We ran PBEsol on cubic Cl₆Cs₂S (Fm3̄m) and found that its electron effective mass is 0.63 electron masses.
When rhombohedral CCd₂Sc₂ (R3̄m) is calculated with PBEsol, the bulk modulus is 74 GPa.
We ran GW (G₀W₀@PBEsol) on tetragonal RhTi₂ (I4/mmm) ((001) in-plane biaxial strain of -3.6%) and found that its mean Fermi velocity is 4.706 10⁵ m/s.
When GaAl7Sb8 (P3m1) is calculated with r2SCAN, the formation energy is -0.26 eV per atom.
We ran GLLB-SC on tetragonal ordered Si₀.₅Ge₀.₅ (P4₃22) (uniaxial strain ε = -1.2% along [001]) and found that its calculated band gap is 0.52 eV. Measurements on Si0.5Ge0.5 (alloy, amorphous) find an optical gap of 1.43 eV (film, hydrogenated a-Si,Ge:H, about 50 at.% Ge, magnetron sputtered, Tauc plot).
When triclinic Rb₂SSb₂Se₂Te (P1) is calculated with r2SCAN, the mean distance from Te to its 2 nearest neighbours is 2.946 Å.
We ran r2SCAN on hexagonal HfNiP (P6̄m2) ((0001) in-plane biaxial strain of -1.2%) and found that its volume is 14.2 Å³ per atom.
When cubic MoNbTaW (F4̄3m) is calculated with HSE06, the calculated band gap is 0.00 eV.